WC run on BaHg₂As₂ (I4/mmm) finished: density of states within about 0.2 eV of the Fermi level = 0.206 states/eV per atom
MACE-MPA-0 (machine-learned potential) run on Sr₂HfTaO₆ (C2/m) finished: bulk modulus = 157 GPa
DFT (PBE) run on Li₄SrTe₂Br₂ (P4/mmm), at the lattice parameters of Li₄SrSe₂Br₂ finished: calculated smallest direct gap = 2.550 eV
PET-OMat-S (machine-learned potential) run on Pd3Nb2S8 (Pbam), -1.5% biaxial strain in the (001) plane finished: volume = 21.0 Å³ per atom
DFT (PBE) run on TiTaCN (P4/mmm) finished: elastic constant C13 = 126.8 GPa, elastic constant C33 = 655.8 GPa, elastic constant C44 = 164.7 GPa, Drude plasma energy (mean over directions) = 7.462 eV, Drude plasma energy (in the basal plane) = 7.522 eV, Drude plasma energy (along c) = 7.340 eV
MEAM (force field) run on fluorite-type PtAl₂ (Fm3̄m), -1% biaxial strain parallel to (001) (remark: without LO-TO splitting) finished: highest zone-center phonon = 384 cm⁻¹
DFT (PBE) run on Ru₂Si (P6₃/mmc), at the lattice parameters of Ni₂Si finished: mean distance to the nearest neighbour = 2.339 Å, mean distance from the Ru site to its first shell of neighbours = 2.530 Å
DFT (r2SCAN) run on Na₂TaNbO₆ (Pmm2), under an applied pressure of 12 GPa finished: longest distance from O to its first shell of neighbours = 2.022 Å, change in volume = -5.631 %
DFT (PBEsol) run on Co₂ZrSnH₆ (Amm2), (001)-plane biaxial strain: +1.6%, cell clamped out of plane finished: density of states within about 0.2 eV of the Fermi level = 0.474 states/eV per atom, spin polarisation near the Fermi level = -5.48 %, largest spin moment on one atom = 0.344 μB, energy relative to the unstrained cell = 3.524 meV/atom, mean in-plane stress, positive in tension = 4.428 GPa
PBE+D3(BJ) run on SnSSe (P3m1) finished: electron effective mass = 0.31 electron masses
SevenNet-0+D3(BJ) (machine-learned potential) run on Li6LaYBi4 (P2/m) finished: volume = 22.5 Å³ per atom
PET-OMat-S (machine-learned potential) run on Bi2Pd (I4/mmm) finished: elastic constant C11 = 81.75 GPa, elastic constant C12 = 44.14 GPa, elastic constant C13 = 29.81 GPa, elastic constant C33 = 44.44 GPa, elastic constant C44 = -4.57 GPa